Computed values

Compound, Symmetry, Theory, Result
Rb6O2Te, "P4/mmm, tetragonal", hybrid DFT (HSE06), calculated smallest direct gap 0.98 eV; calculated E_gap with SO coupling 0.94 eV
Ga3SiCN3, P3m1, hybrid DFT (HSE06), calculated smallest direct gap 3.48 eV
Ca4ZnO5, "C2/m, monoclinic", hybrid DFT (HSE06), calculated smallest direct gap 5.04 eV
spinel CdIn2O4, "Fd-3m, cubic", hybrid DFT (HSE06), calculated smallest direct gap 2.65 eV; calculated E_gap with SO coupling 2.57 eV